Compound  Space group  System  Method  Remark  Principal ²⁷Al hyperfine value (smallest in size) [MHz]  Principal ²⁷Al hyperfine value (middle in size) [MHz]  Principal ²⁷Al hyperfine value (largest in size) [MHz]
wurtzite AlN  P63mc  Sc on Al's site next to a vacancy of Al, charge -2, spin 1/2, about C1 symmetry, nucleus: Al with 4 N at 1.88 to 1.90 Å, 4.6 Å from the atom with the most spin  HSE06  the isotropic part lacks core polarization  4.26  4.30  7.46